At the HSE06+D3(BJ) level, nitrosyl fluoride (NOF) [P2₁2₁2₁, #19] (remark: doubtful: it relaxed to a cell whose proportions differ from the given one's by over 8%) shows an enthalpy of formation of -0.41 eV atom⁻¹. According to WC, the magnesium vanadium oxide Mg₂V₃O₈ [C2/m, #12] (remark: doubtful: it includes the strain energy of another functional's geometry) has an enthalpy of formation of -2.61 eV atom⁻¹. At the PBEsol level, Sr4SSe3 [Cmmm] shows an enthalpy of formation of -2.09 eV atom⁻¹. According to PET-OMat-S (machine-learned potential), intermetallic CrRu₆Sn [P4/mmm, #123] has an enthalpy of formation of 0.14 eV atom⁻¹. At the HSE06 level, TiMoSnS6 [R3] (remark: doubtful: it includes the strain energy of another functional's geometry) shows an enthalpy of formation of -0.67 eV atom⁻¹. According to PBEsol, intermetallic La₂Pd₂Ag [Cmmm, #65] has an enthalpy of formation of -0.63 eV atom⁻¹. At the PET-OMAD-S (machine-learned potential) level, Ca2W2N5 [C2/m] shows an enthalpy of formation of -0.89 eV atom⁻¹. According to HSE06, Cd1 Cu2 Se2 Si1 Te2 [Fmm2, #42] has an enthalpy of formation of -0.40 eV atom⁻¹. According to rev-vdW-DF2, intermetallic Pd₂Ni₃In₃ [P6̄2m, #189] (remark: doubtful: it includes the strain energy of another functional's geometry) has an enthalpy of formation of -0.14 eV atom⁻¹. At the HSE06 level, Ba1 Ge2 Te3 [P3̄m1, #164] shows an enthalpy of formation of -0.59 eV atom⁻¹. According to PBEsol, the barium strontium bromide Ba₂SrBr₆ [P6̄2m, #189] has an enthalpy of formation of -2.37 eV atom⁻¹. At the r²SCAN level, intermetallic V₄Mn₃Ru [Pmmm, #47] shows an enthalpy of formation of -0.19 eV atom⁻¹. According to rev-vdW-DF2, S1 Se7 Ta1 W3 [P3m1, #156] has an enthalpy of formation of -0.65 eV atom⁻¹. According to PET-OMat-S (machine-learned potential), intermetallic LaPd₄Ag [F4̄3m, #216] has an enthalpy of formation of -0.56 eV atom⁻¹. According to r²SCAN, GeSb2Te4 [I-4m2] has an enthalpy of formation of 0.01 eV atom⁻¹. Measurements on GeSb2Te4 (layered tetradymite-like, R-3m) find a formation enthalpy of -79.14 kJ/mol (298 K, silver-saturated, extrapolated from 455-505 K, EMF of galvanic cells). According to mBEEF, HfTi3O8 [Immm] (remark: doubtful: it includes the strain energy of another functional's geometry) has an enthalpy of formation of -3.43 eV atom⁻¹. According to PBEsol, InGa5P3As3 [Pmm2] has an enthalpy of formation of -0.32 eV atom⁻¹. According to PBEsol, wurtzite-derived zinc silicon nitride has an enthalpy of formation of -0.93 eV atom⁻¹. According to r²SCAN, C10 F4 N4 S4 [P2₁/c, #14] (remark: doubtful: it includes the strain energy of another functional's geometry) has an enthalpy of formation of -0.21 eV atom⁻¹. At the TM level, Ga2 Mn1 O8 P1 [Cmmm, #65] (remark: doubtful: it includes the strain energy of another functional's geometry) shows an enthalpy of formation of -1.78 eV atom⁻¹. According to r2SCAN+rVV10, intermetallic Sc₃Ni₄Zn₂ [C2/m, #12] has an enthalpy of formation of -0.40 eV atom⁻¹. At the r²SCAN level, intermetallic BaSrAu₂Sn [Cm, #8] shows an enthalpy of formation of -0.80 eV atom⁻¹. At the AM05 level, intermetallic MgTaPt₂ [Fm3̄m, #225] (remark: doubtful: it includes the strain energy of another functional's geometry) shows an enthalpy of formation of -0.56 eV atom⁻¹. According to r²SCAN, RbKPb2Bi2 [P3m1] has an enthalpy of formation of -0.37 eV atom⁻¹. At the optPBE-vdW level, LiLaPd [P-62m] shows an enthalpy of formation of -0.59 eV atom⁻¹. According to SevenNet-0 (machine-learned potential), the strontium magnesium fluoride SrMg₂F₆ [C2/m, #12] has an enthalpy of formation of -3.62 eV atom⁻¹. At the LAK level, intermetallic Sc₂TiIn [P4/mmm, #123] shows an enthalpy of formation of -0.19 eV atom⁻¹. At the OFR2 level, Ge1 Se1 Zn1 [P3m1, #156] shows an enthalpy of formation of -0.04 eV atom⁻¹. According to SevenNet-l3i5 (machine-learned potential), Ag3CuAl2 [Amm2] has an enthalpy of formation of -0.09 eV atom⁻¹. According to MACE-MPA-0 (machine-learned potential), L10 FePd [P4/mmm] has an enthalpy of formation of -0.05 eV atom⁻¹. According to r2SCAN+D3(BJ), sulfurous anhydride (SO₂) [P2₁, #4] has an enthalpy of formation of -1.13 eV atom⁻¹. According to LDA, the hafnium niobium phosphide HfNb₆P₄ [P6̄m2, #187] (remark: doubtful: it includes the strain energy of another functional's geometry) has an enthalpy of formation of -0.88 eV atom⁻¹.